First-principles data

Q: What does HSE06 on r2SCAN+rVV10 geometries give for a free-standing Hf$_{0.5}$Zr$_{0.5}$O$_{2}$ slab (parent phase: polar orthorhombic Pca21, orientation: (010), cation layers: 8) (spontaneous polarization along c, Hf/Zr/Hf/Zr plane sequence, top and bottom surfaces each with 2 H$_{2}$O added per 27 Å²) (remark: not checked against measurements)?
A: The formation energy relative to monoclinic P21/c bulk and gas-phase H$_{2}$O at 0 K is 60.5 meV per cation and the energy of the uncleaved crystal above the bulk monoclinic phase (space group P21/c) is 66.5 meV per cation.

Task: estimate the PBEsol on r2SCAN+rVV10 geometries result for a free-standing ZrO$_{2}$ slab (parent phase: polar orthorhombic Pca21, orientation: (010), cation layers: 2) (c-axis polarization, 2 H$_{2}$O added to each side of the slab, in-plane cell area 27 Å²) (remark: not checked against measurements).
Answer: formation energy relative to monoclinic P21/c bulk and gas-phase H$_{2}$O at 0 K -64.2 meV per cation and energy of the uncleaved crystal above the bulk monoclinic phase (space group P21/c) 52.3 meV per cation